formula & space group & case & functional & length of the most stretched B–As bond at 12.5% tensile strain [Å] & length of the most stretched B–As bond at 15% tensile strain [Å] & length of the most stretched B–As bond at 17.5% tensile strain [Å] & length of the most stretched B–As bond at 20% tensile strain [Å] \\
\hline
cubic boron arsenide (BAs) & F$\bar{4}$3m, cubic & under uniaxial tension along [221], all other stress components relaxed & r2SCAN & 2.301 & 2.369 & 2.457 & 2.586 \\